{"formula": "Bi₃DyO₁₃PbSi₃", "sg": "No. 4", "xc": "DFT-HSE06", "remark": "4f levels left out", "calculated band gap [eV]": 4.3}